Computed values

Ba1 Ca1 Pd1 Si3 (Fmmm, #69) was studied in r2SCAN, where its reflectivity at 450 nm equals 37 %, its reflectivity at 550 nm equals 35 %, its reflectivity at 633 nm equals 41 % and its reflectivity at 650 nm equals 42 %.

Within r2SCAN, Ir2 Pt4 W1 (C2/m, #12) is found to have a reflectivity at 450 nm of 68 %, a reflectivity at 550 nm of 67 %, a reflectivity at 633 nm of 68 % and a reflectivity at 650 nm of 68 %.

Ni3AuN (Cmmm) was studied in r2SCAN, where its reflectivity at 450 nm equals 43 %, its reflectivity at 550 nm equals 43 %, its reflectivity at 633 nm equals 47 % and its reflectivity at 650 nm equals 48 %.

CeCoGe3 (I4mm) was studied in r2SCAN, where its reflectivity at 450 nm equals 50 %, its reflectivity at 550 nm equals 57 %, its reflectivity at 633 nm equals 54 % and its reflectivity at 650 nm equals 54 %.

B3 C2 Y2 (Cmmm, #65) was studied in r2SCAN, where its reflectivity at 450 nm equals 29 %, its reflectivity at 550 nm equals 31 %, its reflectivity at 633 nm equals 37 % and its reflectivity at 650 nm equals 38 %.

Within r2SCAN, Ca2 Ge4 Pt3 Sc1 (P-4m2, #115) is found to have a reflectivity at 450 nm of 50 %, a reflectivity at 550 nm of 52 %, a reflectivity at 633 nm of 48 % and a reflectivity at 650 nm of 48 %.

Ir4 Sc4 Y5 (I4/m, #87) was studied in r2SCAN, where its reflectivity at 450 nm equals 48 %, its reflectivity at 550 nm equals 44 %, its reflectivity at 633 nm equals 50 % and its reflectivity at 650 nm equals 51 %.

As6 Ca3 Hf1 Zr2 (C2/m, #12) was studied in r2SCAN, where its reflectivity at 450 nm equals 27 %, its reflectivity at 550 nm equals 41 %, its reflectivity at 633 nm equals 47 % and its reflectivity at 650 nm equals 47 %.

Within r2SCAN, Y2 Zn2 Zr3 (R3m, #160) is found to have a reflectivity at 450 nm of 56 %, a reflectivity at 550 nm of 59 %, a reflectivity at 633 nm of 58 % and a reflectivity at 650 nm of 58 %.

Ru4 Y1 Zr3 (R-3m, #166) was studied in r2SCAN, where its reflectivity at 450 nm equals 47 %, its reflectivity at 550 nm equals 47 %, its reflectivity at 633 nm equals 53 % and its reflectivity at 650 nm equals 54 %.

Ba1 Ca2 La1 (R3m, #160) was studied in r2SCAN, where its reflectivity at 450 nm equals 60 %, its reflectivity at 550 nm equals 57 %, its reflectivity at 633 nm equals 59 % and its reflectivity at 650 nm equals 59 %.

Cu3 Ga2 La1 (Cmmm, #65) was studied in r2SCAN, where its reflectivity at 450 nm equals 52 %, its reflectivity at 550 nm equals 57 %, its reflectivity at 633 nm equals 64 % and its reflectivity at 650 nm equals 64 %.

Ti2PdSi2 (C2/m) was studied in r2SCAN, where its reflectivity at 450 nm equals 47 %, its reflectivity at 550 nm equals 50 %, its reflectivity at 633 nm equals 52 % and its reflectivity at 650 nm equals 53 %.

Within r2SCAN, P1 Pb1 Pd5 (P4/mmm, #123) is found to have a reflectivity at 450 nm of 54 %, a reflectivity at 550 nm of 61 %, a reflectivity at 633 nm of 62 % and a reflectivity at 650 nm of 61 %.

Ba5 Br5 In1 (C2/m, #12) was studied in r2SCAN+rVV10, where its reflectivity at 450 nm equals 15 %, its reflectivity at 550 nm equals 18 %, its reflectivity at 633 nm equals 22 % and its reflectivity at 650 nm equals 22 %.

Within r2SCAN, Cu4 Sn4 Tb3 (Immm, #71) is found to have a reflectivity at 450 nm of 49 %, a reflectivity at 550 nm of 48 %, a reflectivity at 633 nm of 47 % and a reflectivity at 650 nm of 48 %.

Within r2SCAN, Nb1 Ta2 Ti5 (Fmm2, #42) is found to have a reflectivity at 450 nm of 54 %, a reflectivity at 550 nm of 52 %, a reflectivity at 633 nm of 53 % and a reflectivity at 650 nm of 54 %.

Ge4 Ir3 Rh1 Sr2 (P-4m2, #115) was studied in r2SCAN, where its reflectivity at 450 nm equals 53 %, its reflectivity at 550 nm equals 51 %, its reflectivity at 633 nm equals 59 % and its reflectivity at 650 nm equals 60 %.

Cu1 La3 O1 (Pnma, #62) was studied in r2SCAN, where its reflectivity at 450 nm equals 51 %, its reflectivity at 550 nm equals 64 %, its reflectivity at 633 nm equals 66 % and its reflectivity at 650 nm equals 66 %.

Ag1 Ir1 Y2 (P4/mmm, #123) was studied in r2SCAN, where its reflectivity at 450 nm equals 33 %, its reflectivity at 550 nm equals 41 %, its reflectivity at 633 nm equals 48 % and its reflectivity at 650 nm equals 51 %.

Within r2SCAN, calcium pernitride (I4/mmm, #139) is found to have a reflectivity at 450 nm of 58 %, a reflectivity at 550 nm of 47 %, a reflectivity at 633 nm of 62 % and a reflectivity at 650 nm of 63 %.

Mg4TiPt5 (P4/mmm) was studied in r2SCAN, where its reflectivity at 450 nm equals 54 %, its reflectivity at 550 nm equals 61 %, its reflectivity at 633 nm equals 65 % and its reflectivity at 650 nm equals 66 %.

Within r2SCAN, Nb1 Si2 Ti2 (P4/mbm, #127) is found to have a reflectivity at 450 nm of 48 %, a reflectivity at 550 nm of 50 %, a reflectivity at 633 nm of 50 % and a reflectivity at 650 nm of 50 %.

L12 Pt3Cu was studied in r2SCAN, where its reflectivity at 450 nm equals 68 %, its reflectivity at 550 nm equals 75 %, its reflectivity at 633 nm equals 73 % and its reflectivity at 650 nm equals 73 %.

Within r2SCAN, Co1 Rh1 Ta2 (P4/mmm, #123) is found to have a reflectivity at 450 nm of 52 %, a reflectivity at 550 nm of 54 %, a reflectivity at 633 nm of 58 % and a reflectivity at 650 nm of 59 %.

Within r2SCAN, Mg4PdZn2 (R-3m) is found to have a reflectivity at 450 nm of 69 %, a reflectivity at 550 nm of 67 %, a reflectivity at 633 nm of 64 % and a reflectivity at 650 nm of 64 %.

Within r2SCAN, Cu1 Ga3 Sc2 (Fmmm, #69) is found to have a reflectivity at 450 nm of 43 %, a reflectivity at 550 nm of 46 %, a reflectivity at 633 nm of 49 % and a reflectivity at 650 nm of 50 %.

Within r2SCAN+rVV10, Bi1 Sb3 (R-3m, #166) is found to have a reflectivity at 450 nm of 77 %, a reflectivity at 550 nm of 73 %, a reflectivity at 633 nm of 68 % and a reflectivity at 650 nm of 68 %.

Au5 Li3 (Cmmm, #65) was studied in r2SCAN, where its reflectivity at 450 nm equals 58 %, its reflectivity at 550 nm equals 69 %, its reflectivity at 633 nm equals 79 % and its reflectivity at 650 nm equals 80 %.

Within r2SCAN, Ba1 Ge1 Pt2 Sb1 (P21/m, #11) is found to have a reflectivity at 450 nm of 35 %, a reflectivity at 550 nm of 49 %, a reflectivity at 633 nm of 60 % and a reflectivity at 650 nm of 60 %.

Ga1 Mg5 (Cmmm, #65) was studied in r2SCAN, where its reflectivity at 450 nm equals 86 %, its reflectivity at 550 nm equals 85 %, its reflectivity at 633 nm equals 86 % and its reflectivity at 650 nm equals 86 %.

Ir3 Y2 Zr1 (P-3m1, #164) was studied in r2SCAN, where its reflectivity at 450 nm equals 37 %, its reflectivity at 550 nm equals 43 %, its reflectivity at 633 nm equals 53 % and its reflectivity at 650 nm equals 55 %.